amorphous Ga-Zn-O with Ga:Zn = 5:1, O atom (neighbours Ga at 1.82 Å (which has 4 O), Ga at 1.85 Å (3 O), Ga at 1.86 Å (5 O); 2.46 Å from the defect) at an O vacancy holding one H (charge -1; as H on metal; the missing O was bonded to 3 Ga; nearest metals Ga at 1.5 Å, Ga at 1.5 Å, Ga at 1.8 Å, Ga at 3.3 Å and Ga at 3.5 Å) by LAK on r2SCAN geometries (remark: such values missed their lab check; a learned potential made the glass; metals trap two of the electrons; the sign means little, as η is near 1) → nuclear quadrupole coupling constant C_Q of ¹⁷O 4.30 MHz, asymmetry parameter η of the electric field gradient tensor 0.97
(111) facet of CaF<sub>2</sub>, top Ca atom (originally bonded to 7 F) carrying 1 I (the surface has 1 F fewer), 1.52 nm² surface cell by r2SCAN+rVV10 → QTAIM charge of the Ca atom 1.67 e, displacement of the Ca atom toward the vacuum 0.01 Å, length of the shortest bond between Ca and a surface atom 2.29 Å, number of surface atoms still bonded to the Ca atom 6
gas-phase dissociative electron attachment e⁻ + MgCp(tBu) → MgCp⁻ + tBu by B2GP-PLYP-D3(BJ)//ωB97X-D3(BJ) (remark: not checked against measurements) → 0 K thermochemical limit for the reaction 1.15 eV
4H-SiC [No. 186], B<sub>C</sub>–As<sub>Si</sub>, 4H, charge +1, electron spin 1/2, cubic-like (k) C and Si lattice sites, roughly C1 site symmetry by DD-PBE0 on HSE06 geometries (remark: probably depends on the cell's size) → net spin magnetization summed over all As sites 0.00 electrons, net spin magnetization summed over all B sites 0.26 electrons, net spin magnetization summed over all C sites 0.58 electrons, net spin magnetization summed over all Si sites 0.16 electrons
slab of AlN(0001) passivated with NH<sub>2</sub> on ¾ of its uppermost Al atoms and NH<sub>3</sub> on the remaining ¼, at an added HCl coverage of 8.0 per nm², reaction HCl(g) → HCl(surface, split or whole), 1.00 nm² surface cell by r2SCAN+rVV10 (remark: not checked against measurements; the polar slab has an unscreened field) → mean ΔE<sub>rxn</sub> from zero up to this coverage -1.43 eV, interval-averaged reaction energy (coverage from 6.0/nm² to the current coverage) -1.47 eV
elementary step cyclo[CH<sub>2</sub>CH<sub>2</sub>CH<sub>2</sub>CH<sub>2</sub>CH<sub>2</sub>CH<sub>2</sub>CH<sub>2</sub>CH]* → cyclo[CH<sub>2</sub>CH<sub>2</sub>CH<sub>2</sub>CH<sub>2</sub>CH<sub>2</sub>CH<sub>2</sub>CHCH]* + H* on the Rh(100) surface by harmonic transition-state theory on RPBE//rev-vdW-DF2 → log₁₀ of the forward rate constant k<sub>f</sub> (s⁻¹) at 200 °C 12.2, log₁₀ of the forward rate constant k<sub>f</sub> (s⁻¹) at 300 °C 12.3, log₁₀ of the forward rate constant k<sub>f</sub> (s⁻¹) at 400 °C 12.5, log10 k<sub>b</sub> (s⁻¹ per site, unit coverages) at 300 °C 6.7
gaseous Sn(hmds)(OH), name: (bis(trimethylsilyl)amido)(hydroxo)tin by PBE0-D3(BJ)//ωB97X-D3(BJ) (remark: not checked against measurements) → first vertical ionization energy 8.17 eV, adiabatic ionisation potential (AIP) 7.60 eV, electron affinity (vertical) 0.47 eV, adiabatic electron affinity (AEA) 0.91 eV, anion vertical electron detachment energy (VEDE) 1.32 eV
reaction Hf(N(CH3)2)CpN* → HfCpN* + N(CH3)2* on Hf/N-terminated HfN(100) by rev-vdW-DF2 (remark: this method puts whole depositions too far uphill) → reaction energy for separately adsorbed reactants and products 0.96 eV
Si, Cr<sub>i</sub>–Au<sub>Si</sub>, charge -1, spin 2, about Cs symmetry, nucleus: Au with 4 Si at 2.32 to 2.48 Å and 1 Cr at 2.59 Å, part of the defect, 2.59 Å from the atom with the most spin by HSE (remark: sensitive to the k-mesh) → Voronoi spin population of the atom -0.101 electrons, PAW-sphere s spin population of the atom 0.003 electrons, p-orbital spin population in the atom's PAW sphere -0.058 electrons, d contribution to the site's PAW-sphere spin magnetisation -0.015 electrons
(111) face of bare platinum, ordered monolayer of the carboxylic acid C7HF5O2 (R-COOH → RCOO* + ½ H2, R = pentafluorophenyl), coverage 4.28 molecules nm⁻², 2 per surface cell by optB88-vdW on rev-vdW-DF2 geometries (remark: this kind of calculation missed its lab check; such changes were mostly too negative; noisy by about 0.05 eV) → work function difference (coated minus uncoated) -0.30 eV
β-Si3N4(0001) with 6.0 NH2 and 6.0 NH per nm², N atom (in C6H18N3Si; bonded to 2 C and Si; one of 3 alike) of the adsorbed product of the step N-H* + SiH(NMe2)3 → N-Si(NMe2)3* + H2, coverage 0.67 per nm² by HSE06 ΔSCF on r2SCAN+rVV10 geometries (remark: not checked against measurements; the product may have lower forms) → N 1s binding energy shift with respect to N bound to 2 C and one Si in gaseous tris(dimethylamino)silane -1.22 eV
amorphous In-Ga-Zn oxide (In:Ga:Zn = 3:1:2), O atom (bonded to 1 In, 1 Ga and 1 Zn; 2.89 Å from the defect) at an O vacancy holding one H (charge +1; as H on metal; the missing O was bonded to 3 In and 1 Ga; nearest metals Ga at 1.9 Å, In at 2.2 Å, In at 2.3 Å, In at 2.7 Å and Zn at 3.0 Å) by r²SCAN (remark: such values missed their lab check; a learned potential made the glass) → nuclear quadrupole coupling constant C_Q of ¹⁷O 5.86 MHz, asymmetry parameter η of the electric field gradient tensor 0.30